compound	space group	functional	remark	E_form [eV atom⁻¹]
MoIr2Al	P4/mmm	SCAN+rVV10	-	-0.80
ScIr2RhB2	Cmmm	optB86b-vdW	doubtful: it includes the strain energy of another functional's geometry	-0.62
Ni2CuSn	P63/mmc	BEEF-vdW	-	-0.02
Ba3SeTe2	P-3m1	MACE-MPA-0 (machine-learned potential)	-	-1.89